DFT results

r2SCAN meta-GGA run on La3Zn11 in Immm finished: interband contribution to ε_2 at 3 eV = 10, interband contribution to ε_2 at 5 eV = 7.6
r2SCAN meta-GGA run on Nb15Mo in Cmmm, #65 finished: interband contribution to ε_2 at 3 eV = 19, interband contribution to ε_2 at 5 eV = 21